According to HSE06 ΔSCF on r2SCAN+rVV10 geometries, a C atom (bonded to 3 H and C; 2.8 Å above the adsorbate-free surface's top heavy atom) of intact adsorbed SiMe3(NEt2) on dried amorphous SiO2, with strained, exposed Si and 1.4 free OH per nm² (coverage 0.69 per nm²) (remark: not checked against measurements; one small patch, and a learned potential made the glass; the surface is metastable, as it has a lower form) has a core-level C 1s binding-energy shift (relative to C bonded to 3 H and C in gaseous SiMe3(NEt2)) of 1.18 eV.